At the ωB97M-V/SMD//B3LYP-D4 with no outer waters level, the [Ru(C₂H₈N₂)(OH)(H₂O)₃]⁺ cation in water (octahedral, singlet, ligand bound by 2 amine N; ligand, in any protonation state: ethylenediamine) shows a Ru partial atomic charge (IAO) of 0.79 e, an intrinsic atomic orbital charge on the ethylenediamine ligand of 0.51 e, a mean net charge per inner-sphere water molecule in the intrinsic atomic orbital basis of 0.13 e, an IAO charge on the hydroxide ligand of -0.69 e and an IAO charge on the most positive H of 0.429 e.